First-principles data

According to r2SCAN meta-GGA, an O atom (neighbours Zn at 1.95 Å (which has 4 O), In at 2.09 Å (5 O), In at 2.09 Å (3 O); 3.78 Å from the defect) at an O vacancy holding one H (charge 0; as H on metal; the missing O was bonded to 2 In and 1 Ga; nearest metals Ga at 1.7 Å, In at 1.9 Å, Ga at 3.3 Å, In at 3.4 Å and Zn at 3.7 Å) in low-density a-InGaZnO4 (ρ = 4.75 g/cm³) (remark: not checked against measurements; a learned potential made the glass; this form is never the stable one in HSE06) has an isotropic ¹⁷O hyperfine coupling of -83.0 MHz, a principal ¹⁷O hyperfine value (smallest in size) of -71.0 MHz, a principal ¹⁷O hyperfine value (middle in size) of -72.0 MHz and a principal ¹⁷O hyperfine value (largest in size) of -105 MHz.